Computed values

SiO2 on (001) silicon (model 3), Si vacancy (charge -2; 8.8 Å into the Si from the interface; nearest its centre are Si at 1.0 Å, Si at 2.1 Å and Si at 2.1 Å) in a stack; PBEsol on HSE06 geometries (remark: atoms' shifts narrowly missed their lab check; one small model of the interface; the carrier is trapped on other atoms nearby); defect-induced Si 2p core-level binding-energy shift without final-state effects, for an individual atom 4.4 Å from the defect centre: -0.48 eV